SrAl2S2Se2 (space group Cccm); CAM-B3LYP; computed electronic band gap: 7.41 eV